DFT results

CaMgO7P2 (space group P-1), (100) facet, outermost layer O, subsurface O; r²SCAN; E_surf 0.59 J m⁻²
AlBaGe (space group P-6m2), (10-11) facet, outermost layer Al, subsurface Ba; r²SCAN; vacuum work function 3.11 eV
C6H3Cl2OTl (space group P21/c), F on O's site, in equilibrium with the phases into which the crystal would decompose; r²SCAN+rVV10 with HSE06 band edges; formation energy (E_F = E_g/2) 1.56 eV
Ag2HgSiS4 (space group Pmn21), Al on Si's site; HSE06; trap level E_t − E_v (1+/0) 0.07 eV; trap depth E_c − E_t (1+/0) 1.58 eV; trap level E_t − E_v (0/1−) 0.07 eV; trap depth E_c − E_t (0/1−) 1.58 eV